Simulation summary

## interstitial H atom in the vicinity of the a-HfO2/a-SiO2 interface, within amorphous HfO2, 4.0 Å off interface 2, attached to 1 O in charge state q = +1, to 3 Hf in charge state q = -1
HISS results
remark: one site in one model; its depth differs with its charge; the same calculation in HSE06 missed its lab check
transition level above valence band of amorphous HfO2 (+1/-1): 4.62 eV

## an O vacancy near the interface of amorphous HfO2 on amorphous Al2O3, 5.2 Å into the amorphous HfO2 from interface 2, at a site bonded to 4 Hf
r²SCAN results
remark: one site in one model; a metastable level in HSE06; the same calculation in HSE06 missed its lab check
transition level above valence band of amorphous HfO2 (+1/0): 3.01 eV

## interstitial O near the interface of amorphous HfO2 on amorphous InGaZn4O7, 2.8 Å into the amorphous InGaZn4O7 from interface 1, bonded to 1 In + 1 O + 1 Zn at charge +1, bonded to 1 Ga + 3 Zn at charge -2
HSE06 results
remark: one site in one model; a metastable level; the glass itself may hold the carrier; the defect moves or rebonds away from this site; its depth differs with its charge; this method missed its lab check
transition level above valence band of amorphous HfO2 (-1/-2): 1.39 eV
transition level below conduction band of amorphous HfO2 (-1/-2): 4.17 eV